Calculated properties

(010) Al$_2$AsInP$_2$ surface [Cm], 6.0 Å thick film
functional: r²SCAN
E$_{vac}$ − E$_{VBM}$: 5.6 eV

AlBN2 [R3m], (11-20) surface, 5.7 Å film
functional: LAK
E$_{vac}$ − E$_{VBM}$: 5.5 eV

Cl$_6$Mg$_2$Mn, neutral Mn-on-Mg antisite (Mn$_{Mg}$) in a sheet, 27-atom simulation cell
functional: HISS
E$_{vac}$ − E$_{VBM}$: 8.6 eV

Bi$_2$CaS$_4$ [R$\bar{3}$m], nanosheet, number of layers: 2
functional: r²SCAN
E$_{vac}$ − E$_{VBM}$: 6.5 eV

(100) Br$_2$Cl$_2$MgRb$_2$ surface [I4/mmm], 12.5 Å thick film
functional: HSE06
E$_{vac}$ − E$_{VBM}$: 6.5 eV

(10$\bar{1}$0) Cl$_6$LaNa$_3$ surface [R$\bar{3}$], 8.1 Å thick film
functional: r²SCAN
E$_{vac}$ − E$_{VBM}$: 7.2 eV

(010) Cu$_2$HgSSe$_3$Si surface [Cm], 4.0 Å thick film
functional: HISS
E$_{vac}$ − E$_{VBM}$: 6.5 eV

(100) Cs$_3$O$_4$Ta surface [I$\bar{4}$2m], 15.3 Å thick film
functional: TM
E$_{vac}$ − E$_{VBM}$: 4.5 eV

(010) AgCuGeSe$_3$ surface [Cc], 18.1 Å thick film
functional: GGA-PBEsol
E$_{vac}$ − E$_{VBM}$: 4.9 eV

K2MgGeS4 [C2], (100) surface, 3.5 Å film
functional: r²SCAN
E$_{vac}$ − E$_{VBM}$: 5.7 eV

AgBr$_2$Cs, (100) slab, t ≈ 10 Å, outermost Ag atoms replaced with Au
functional: r²SCAN
E$_{vac}$ − E$_{VBM}$: 5.8 eV

(010) ordered LaP$_{0.2}$As$_{0.8}$ surface [Immm], 6.1 Å thick film
functional: vdW-DF3-opt1
E$_{vac}$ − E$_{VBM}$: 3.8 eV